[optB86b-vdW] AgAuCl2 (C2/m): crystallographic density D_x = 6.45 g/cm^3, E_compound − E_competing phases = 74 meV per atom
[r2SCAN+rVV10] Na2(NO3)Cl (Pnma): crystallographic density D_x = 2.29 g/cm^3, E_compound − E_competing phases = 17 meV per atom, cohesive energy E_c = 3.76 eV/atom
[r2SCAN+rVV10] Cs2PdCl4 (P4/mmm): crystallographic density D_x = 3.39 g/cm^3, E_compound − E_competing phases = 8 meV per atom, cohesive energy E_c = 3.30 eV/atom; vs experimental value: density 3.39 g/cm³ (tetragonal)
[DFT (r2SCAN)] SrAuN (F-43m): crystallographic density D_x = 8.71 g/cm^3, E_compound − E_competing phases = 724 meV per atom, total DOS at the Fermi energy = 0.09 per eV per atom